- Sc2Ni2Si in No. 15, (010)-oriented surface, 7.5-Å-thick slab: vdW-DF3-opt2 electronic DOS in a window of about ±0.2 eV centered on the Fermi energy 0.824 states/eV per atom
- YZr2Ga in No. 63, (110)-oriented surface, 8.3-Å-thick slab: HSE12s electronic DOS in a window of about ±0.2 eV centered on the Fermi energy 0.843 states/eV per atom
- Y3GeTe2 in P-3m1, (10-10) surface, 11.0 Å film: HSE06 hybrid DFT (remark: doubtful: it includes the strain energy of another functional's geometry) E_surf 1.1 J m⁻²
- Rb2MoO2S2 in No. 15: r2SCAN+SOC cell volume per atom 26 A^3/atom
- Mg2TiSiN4 in Pmn21, P substituting for N (site 1 of 3), 1 in 16: DD-RSH-CAM calculated maximum gap around the Fermi energy 3.281 eV, calculated E_LUMO − E_HOMO 3.281 eV
- Sc7Co2Se2 in Imm2, (010) surface, 6.9 Å film: HSE06 hybrid DFT electronic DOS in a window of about ±0.2 eV centered on the Fermi energy 0.770 states/eV per atom
- WOI3 in No. 136, neutral Cu_{i}, 40 atoms per supercell: r2SCAN meta-GGA (remark: doubtful: the run may have ended in a false, metastable or unconverged electronic or spin state) spin polarization ratio near the Fermi energy 22.40 %, net spin magnetisation per cell 4.891 μB
- WPt3Cu2 in No. 123: SevenNet-0 (machine-learned potential) cell volume per atom 14 A^3/atom
- NbW3Mo6 in P21/m, (100) surface, 14.9 Å film: GGA-PBEsol E_surf 3.5 J m⁻²
- LaCO in No. 12, (010)-oriented surface, 4.0-Å-thick slab: MACE-MPA-0 (machine-learned potential) E_surf 0.9 J m⁻²
- Ta10IrPd in No. 2: SevenNet-0 (machine-learned potential) G_H 24.69 GPa, E_VRH 71.21 GPa, highest Γ-point phonon frequency of the simulation cell 144.0 cm^-1, ΔE_mix vs. C2/m Ta5Pd and C2/m Ta5Ir -0.381 meV per atom, Hill-averaged Poisson ratio 0.442, polycrystalline longitudinal sound velocity 3.806 km/s
- Cs4SnPb3Br12 in No. 87: HSE06 hybrid DFT density 4.529 g/cm³, average nearest-neighbour interatomic distance 3.134 Å, lattice constant a 11.67 Å, c lattice constant 12.01 Å, mean separation ⟨d⟩ between lead and its 6 closest neighbors 3.007 Å, mean separation ⟨d⟩ between tin and its 6 closest neighbors 2.963 Å